Simulation summary

Q: What does PBE give for AlN6Sc5 (C2/m, No. 12) ((001) biaxial strain, ε = -2%)?
A: The strain energy per atom is 13.95 meV per atom and the avg. in-plane stress (+ = tension) is -10.16 GPa.

Task: estimate the MACE-MPA-0 (machine-learned potential) result for a 2D slab of Ge2P2Te (in-plane ε_xx = ε_yy = +2.4%).
Answer: strain energy per atom 14.40 meV per atom and mean in-plane 2D stress (positive = tensile) 3.857 N/m

Q: What does vdW-DF-cx give for PbSnTe2 (P4/mmm) (+1.6% uniaxial strain along [001])?
A: The strain energy per atom is 3.065 meV per atom and the uniaxial stress σ (positive in tension) is 1.780 GPa.

Task: estimate the PBEsol result for hexagonal-diamond Ge (P63/mmc) (+3.6% biaxial strain in the (10-10) plane, other dimensions held).
Answer: strain energy per atom 29.45 meV per atom and avg. in-plane stress (+ = tension) 5.245 GPa

Q: What does non-SCC DFTB (tight binding) give for α-quartz SiO2 (P3221) (-1.5% biaxial strain in the (11-20) plane)?
A: The strain energy per atom is 1.312 meV per atom and the avg. in-plane stress (+ = tension) is -1.145 GPa.

Task: estimate the PET-OMat-S (machine-learned potential) result for K4O5Sb2 (Amm2, No. 38) (ε = -3.6% along [001], all other strain components zero).
Answer: strain energy per atom 3.480 meV per atom and uniaxial stress σ (positive in tension) -1.623 GPa

Task: estimate the AM05 result for ordered BaZr0.5Ti0.5O3 (Pmm2, No. 25) ((001) biaxial strain, ε = -0.75%) (remark: doubtful: it includes the strain energy of another functional's geometry).
Answer: strain energy per atom -2.688 meV per atom

Task: estimate the PBEsol result for C2TaW (P4/mmm, No. 123) (+2.4% biaxial strain parallel to (001), zero out-of-plane strain) (remark: doubtful).
Answer: strain energy per atom 33.04 meV per atom